Calculated properties

## LaB3O6 (space group #15)
r2SCAN+rVV10 results
ρ: 4.25 g/cm3
formation energy ΔE_cp relative to the most competing phases: 20 meV per atom
cohesive energy per atom: 7.04 eV/atom
measured: density = 4.18 g/cm³ (monoclinic, single crystal)

## wurtzite MgTe (space group #186)
DFT (PBE) results
ρ: 3.66 g/cm3
formation energy ΔE_cp relative to the most competing phases: -446 meV per atom
cohesive energy per atom: 2.84 eV/atom
measured: density = 3.86 g/cm³ (wurtzite, calculated (X-ray) density); MgTe (phase not stated): cohesive energy = 2.86 eV per atom (heats of formation)